Q: What does LAK give for Nb2TaN3 in I4/mmm, #139 (lattice parameters set to Nb2VN3 values)?
A: The average DOS within approximately ±0.2 eV of the Fermi level is 0.384 states/eV per atom.